Crystal & Symmetry & Functional & Remark & Formation enthalpy [eV/atom] & measured \\
\hline
PtAu & P-6m2 & PET-OMAD-S (machine-learned potential) & - & 0.05 & - \\
B$_{2}$NP & P3m1, no. 156 & DFT (LDA) & doubtful: it includes the strain energy of another functional's geometry & 0.00 & - \\
Al$_{3}$Ga$_{5}$N$_{8}$ & P3m1, no. 156 & PET-MAD-S 1.6 (machine-learned potential) & - & -1.04 & - \\
W2Mo2Se3Te5 & Pm & rev-vdW-DF2 & - & -0.26 & - \\
TiZrSr$_{2}$O$_{6}$ & I4/m, no. 87 & BLYP & - & -3.34 & - \\
Zr$_{2}$SrCaO$_{6}$ & Amm2, no. 38 & DFT (PBEsol) & - & -3.32 & - \\
InGa$_{3}$P$_{4}$ & R3m, no. 160 & DFT (PBEsol) & - & -0.33 & - \\
Pb3Si & R3m & TPSS & - & 0.50 & - \\
SnAl$_{2}$BaO$_{6}$ & I$\bar{4}$2m, no. 121 & revPBE & doubtful: it includes the strain energy of another functional's geometry & -2.15 & - \\
LaPd2As2 & P4/mmm & DFT (r2SCAN) & - & -0.95 & - \\
BiY$_{4}$AsO$_{4}$ & C2/m, no. 12 & MACE-MPA-0 (machine-learned potential) & - & -2.75 & - \\
TiPbN$_{2}$ & P4/nmm, no. 129 & DFT (r2SCAN) & - & -0.78 & - \\
ZrHf$_{3}$O$_{8}$ & Amm2, no. 38 & DFT (LDA) & doubtful: it includes the strain energy of another functional's geometry & -3.89 & - \\
Sr$_{2}$PH & P3m1, no. 156 & DFT (PBEsol) & - & -0.79 & - \\
CuSnO2 & Imma & DFT (LDA) & doubtful: it includes the strain energy of another functional's geometry & -1.00 & - \\
Al$_{2}$GaAs$_{3}$ & Imm2, no. 44 & SevenNet-l3i5+D3(BJ) (machine-learned potential) & - & -0.40 & - \\
CsCl-type CoSi & - & PET-OMat-S (machine-learned potential) & - & -0.41 & CoSi (cubic, P213): formation enthalpy = -100.5 kJ/mol, or -0.5208 eV/atom \\
TiNbN$_{2}$Br$_{2}$ & P$\bar{6}$m2, no. 187 & DFT (PBE) & doubtful: it includes the strain energy of another functional's geometry & -0.61 & - \\
NiPtAg$_{4}$Li$_{2}$ & R$\bar{3}$m, no. 166 & DFT (PBE) & - & -0.10 & - \\
NiSbO3 & P4mm & rev-vdW-DF2 & - & -1.06 & - \\
ScIn$_{3}$Cu$_{4}$O$_{8}$ & P2/m, no. 10 & DFT (PBEsol) & - & -1.49 & - \\
In$_{2}$TeSe & P6$_{3}$mc, no. 186 & vdW-DF-C09 & - & -0.38 & - \\
NbInBa$_{2}$O$_{6}$ & P4/mmm, no. 123 & DFT (PBEsol) & - & -2.64 & - \\
Ga$_{2}$InScS$_{6}$ & R3, no. 146 & SevenNet-0 (machine-learned potential) & - & -0.82 & - \\